Computed values

Compound; Symmetry; System; Theory; Result; measured
Ag4Hg3ZnAu4O16; P-4; -; r2SCAN+rVV10; "density 10.19 g/cm³; energy above competing phases 38 meV/atom; cohesive energy 3.11 eV/atom"; -
molybdenum monoxide; P4₂/mmc, no. 131; -; r2SCAN+U; "density 6.50 g/cm³; energy above competing phases 245 meV/atom"; -
NiGeO4; P2/m; no spin; r2SCAN; "density 6.04 g/cm³; cohesive energy 4.59 eV/atom"; -
(NO)(PF6); Pc; -; r2SCAN+rVV10; "density 2.80 g/cm³; energy above competing phases 6 meV/atom; cohesive energy 3.97 eV/atom"; -
cadmium silicon arsenide; Pna2₁, no. 33; -; r2SCAN; "density 5.02 g/cm³; cohesive energy 3.07 eV/atom"; CdSiAs2 (chalcopyrite, I-42d): density = 5.12 g/cm³ (298 K, X-ray)
calcium metatantalate; P3̄1m, no. 162; -; r2SCAN; "density 6.91 g/cm³; energy above competing phases 46 meV/atom; cohesive energy 7.14 eV/atom"; -
TlCuF₆; R3̄, no. 148; -; r2SCAN+U; "density 6.16 g/cm³; energy above competing phases 11 meV/atom"; -
MnFeIrSi; P4/nmm; -; r2SCAN; "density 11.29 g/cm³; energy above competing phases 137 meV/atom; cohesive energy 5.32 eV/atom; states at Fermi level 0.50 per eV per atom"; -
Rb₂BaGeTe₄; P2₁2₁2₁, no. 19; -; r2SCAN+rVV10; "density 4.72 g/cm³; energy above competing phases 19 meV/atom; cohesive energy 3.34 eV/atom"; -
YCo₃O₆; Pnma, no. 62; -; r2SCAN; "density 6.29 g/cm³; energy above competing phases 17 meV/atom; cohesive energy 5.49 eV/atom"; -
Co₃Si₈; Pm3̄m, no. 221; -; r2SCAN; "density 4.58 g/cm³; energy above competing phases 103 meV/atom; cohesive energy 4.91 eV/atom; states at Fermi level 0.30 per eV per atom"; -
CuMoO₂; R3̄m, no. 166; -; r2SCAN+U; "density 6.10 g/cm³; energy above competing phases 113 meV/atom"; -
ZrTi₂O₆; P1, no. 1; -; r2SCAN+rVV10; "density 4.84 g/cm³; energy above competing phases 32 meV/atom; cohesive energy 7.15 eV/atom"; ZrTi2O6 (srilankite, Pbcn): density = 4.77 g/cm³
cesium tin chloride; R3m, no. 160; -; r2SCAN+rVV10; "density 3.50 g/cm³; cohesive energy 3.33 eV/atom"; CsSnCl3 (monoclinic, P21/c): density = 3.45 g/cm³ (single crystal, directly measured density)
Ca₂CrNbO₆; P2₁/c, no. 14; -; r2SCAN+U; "density 4.65 g/cm³; energy above competing phases -26 meV/atom"; -
Cs6In3As5; Cmce; -; r2SCAN+rVV10; "density 4.84 g/cm³; cohesive energy 2.58 eV/atom"; -